{"compound": "amorphous Al2O3 on monolayer MoS2", "system": "S on O's site (charge 0; 1.0 Å into the amorphous Al2O3 from the interface; nearest its centre are S at 0.0 Å, Al at 2.2 Å and Al at 2.3 Å) in a stack", "method": "PBEsol on HSE06+D3(BJ) geometries", "remark": "atoms' shifts narrowly missed their lab check; one small model of the interface", "initial-state S 2p binding-energy shift caused by the defect (one atom 3.1 Å from the defect's centre) [eV]": -0.07, "initial-state O 1s binding-energy shift caused by the defect (one atom 3.2 Å from the defect's centre, the 3rd highest in value of 3 sorts there) [eV]": -0.22, "initial-state O 1s binding-energy shift caused by the defect (one atom 3.2 Å from the defect's centre, the 2nd highest in value of 3 sorts there) [eV]": -0.02, "initial-state O 1s binding-energy shift caused by the defect (mean over 2 atoms 3.2 Å from the defect's centre, the highest in value of 3 sorts there) [eV]": 0.12, "initial-state S 2p binding-energy shift caused by the defect (mean over 2 atoms 3.3 Å from the defect's centre) [eV]": -0.08, "initial-state O 1s binding-energy shift caused by the defect (one atom 3.4 Å from the defect's centre) [eV]": 0.03}